[r²SCAN] a-InGaZnO4, O atom (bonded to 2 In, 1 Ga and 1 Zn; 3.67 Å from the defect) at interstitial H (charge +1; as a hydroxyl; nearest metals Zn at 2.3 Å, In at 2.5 Å, Zn at 2.6 Å, Ga at 2.6 Å and Zn at 2.8 Å) (remark: not checked against measurements; a learned potential made the glass; without the cell's charged background, about 0.2 eV higher per unit of positive charge; with the core hole its sign may differ): initial-state O 1s core-level shift (CLS) from the mean O binding energy in the defect-free film = 0.24 eV, initial-state O 1s core-level binding energy shift relative to the same atom in the defect-free structure = -0.02 eV